Simulation summary

[rev-vdW-DF2] Cu4Al3 [No. 148], neutral hydrogen at an interstitial site, 28-atom cell: mean density of states in a window of roughly ±0.4 eV centred on EF = 0.222 states/eV per atom
[HSE12s] PtNi6AgAl8 [No. 65], neutral nickel vacancy (site 3 of 3), 32-atom cell: mean density of states in a window of roughly ±0.4 eV centred on EF = 0.269 states/eV per atom
[hybrid DFT (HSE06)] A15 Mo3Sn [Pm-3n], Pb substituting for Sn, 1 in 8: mean density of states in a window of roughly ±0.4 eV centred on EF = 0.458 states/eV per atom
[DFT (LDA)] Ni3Sb [No. 221]: mean density of states in a window of roughly ±0.4 eV centred on EF = 0.780 states/eV per atom
[DFT (r2SCAN)] Pd3AgCu2 [No. 164], neutral palladium vacancy (next to 3 Ag, 3 Cu and 6 Pd), 54-atom cell: mean density of states in a window of roughly ±0.4 eV centred on EF = 0.496 states/eV per atom
[DFT (r2SCAN)] MgTi2Nb [No. 123], hafnium dopant on a titanium site, 1 in 16: mean density of states in a window of roughly ±0.4 eV centred on EF = 1.228 states/eV per atom
[r²SCAN+SOC] CaLa2SbN [No. 123]: mean density of states in a window of roughly ±0.4 eV centred on EF = 0.653 states/eV per atom
[r²SCAN+SOC] La2Ir3PtSn4 [No. 115]: mean density of states in a window of roughly ±0.4 eV centred on EF = 0.612 states/eV per atom
[rVV10] AuSb2F12 [P-1], neutral F vacancy (site 6 of 6), 30-atom cell (remark: doubtful: the average over energy may be far from the value at the Fermi level itself, and can even change the other way): mean density of states in a window of roughly ±0.4 eV centred on EF = 0.197 states/eV per atom
[MS-B86bl] Cu2In3Ga [P-4m2], Ag substituting for In (site 2 of 3), 1 in 12: mean density of states in a window of roughly ±0.4 eV centred on EF = 0.329 states/eV per atom
[vdW-DF3-opt1] TiNb4C4 [No. 87], silicon dopant on a carbon site, 1 in 16: mean density of states in a window of roughly ±0.4 eV centred on EF = 0.445 states/eV per atom
[vdW-DF2] Mn4Co5Ni [No. 123], iron dopant on a manganese site (14-fold site), 25% Fe: mean density of states in a window of roughly ±0.4 eV centred on EF = 1.060 states/eV per atom, electron spin polarization in an energy window around EF = -8.32 %, net spin magnetization integrated over the cell = 20.08 μB, highest spin moment of any atom = 3.048 μB
[DFT (r2SCAN)] AlB2-type MnB2, zinc dopant on a manganese site, 1 in 8: mean density of states in a window of roughly ±0.4 eV centred on EF = 0.169 states/eV per atom, electron spin polarization in an energy window around EF = -4.87 %, net spin magnetization integrated over the cell = 4.539 μB, highest spin moment of any atom = 3.338 μB
[DFT (LDA)] rhombohedral Bi [R-3m], Sn substituting for Bi, 1 in 32 (remark: doubtful): mean density of states in a window of roughly ±0.4 eV centred on EF = 0.288 states/eV per atom
[hybrid DFT (HSE06)] Co7Ni2Cu [No. 156], ruthenium dopant on a cobalt site (site 4 of 7), 14.3% Ru: mean density of states in a window of roughly ±0.4 eV centred on EF = 0.359 states/eV per atom, electron spin polarization in an energy window around EF = -28.37 %, net spin magnetization integrated over the cell = 14.83 μB, highest spin moment of any atom = 2.192 μB
[DFT-PBEsol] TaWAs2 [Amm2]: mean density of states in a window of roughly ±0.4 eV centred on EF = 0.550 states/eV per atom, alloy formation enthalpy from the Cmcm parent compounds WAs and TaAs = 7.982 meV per atom